DFT results

When Ag4CuAl5 [P4/mmm] is calculated with PET-OMat-S (machine-learned potential), the V/N is 16.2 Å³/atom.
When ZnPd6Ta [P4/mmm, No. 123] is calculated with SCAN (remark: doubtful: it includes the strain energy of another functional's geometry), the formation energy from the elements is -0.49 eV per atom.
When Ag4Au2TaNbS8 [P-4m2] (-3% biaxial strain in the (001) plane) is calculated with HSE06 hybrid DFT, the computed direct gap E_g,dir is 2.524 eV, the strain energy E_s is 9.324 meV atom⁻¹ and the average of the two in-plane principal stresses (tension taken as positive) is -1.881 GPa.
When HgMg3O4 [Pmmm, No. 47] is calculated with PET-OMAD-S (machine-learned potential), the minimum optical phonon frequency ω_min at the Γ point (imaginary modes negative) is -105.6 cm^-1.